Calculations on the (110) facet of GaP (gallium phosphide) (3.8 Å film) with rSCAN yield a surface formation energy of 0.70 J m-2. In experiments on it, the surface energy is 1.9 J/m² (zinc-blende, (110) face). With PW91, we obtain for the Pb<sub>2</sub>SSe (110) surface in #123 (6.0 Å film) an electron affinity of 3.06 eV. With DFT (PBE), we obtain for the TaNbN<sub>2</sub> (11-20) surface in #187 (7.4 Å film) a computed bandgap energy of 0.00 eV. With DFT-LDA, we obtain for the layered hexagonal aluminum nitride (11-20) surface (9.9 Å film) an electron affinity of 2.99 eV. In the lab, AlN (phase not stated) shows an electron affinity of 1.9 eV (clean surface, approximate). Calculations on a neutral Al vacancy defect (Vac<sub>Al</sub>) (site 1 of 6) in Al<sub>6</sub>PAs<sub>5</sub> in #156 (36-atom cell) with DFT-LDA yield an average outward breathing displacement of the defect's nearest neighbours of -0.276 Å and a maximum host-atom displacement of 0.296 Å. With r2SCAN meta-GGA, we obtain for La2BiGaBr3 in P4/mmm a density ρ of 5.553 g/cm^3, a mean nearest-neighbor separation of 2.992 Å, a lattice parameter a of 6.339 Å, a lattice constant c of 5.924 Å, an average distance between La and its 6 nearest neighbours of 3.100 Å and an average distance between Bi and its 6 nearest neighbours of 3.100 Å. Calculations on the neutral H interstitial (H<sub>i</sub>) in AgP<sub>2</sub> (silver diphosphide) in #14 (24-atom cell, from the pure elements) with DFT (PBE) (remark: doubtful: it includes the strain energy of another functional's geometry) yield a formation energy of 1.44 eV. With r2SCAN meta-GGA, we obtain for a Li substitutional on Mg (Li<sub>Mg</sub>) in Mg<sub>3</sub>Ni<sub>3</sub>As<sub>4</sub> in #160 (1 in 9) an average DOS within approximately ±0.4 eV of the Fermi level of 0.393 states/eV per atom.